First-principles data

With PBEsol, we obtain for Sn substituting for Co at the Σ11 (113)[1-10] symmetric tilt grain boundary in fluorite CoSi2 (1.07 solute atoms per nm²) (remark: not checked against measurements) an E_seg (best site, relative to the matching site in bulk CoSi2, negative if bound) of -0.80 eV.